Computed values

At the DFT-PBE level, ZrTiB4 [Immm] shows an average distance between Zr and its 12 nearest neighbours of 2.478 Å.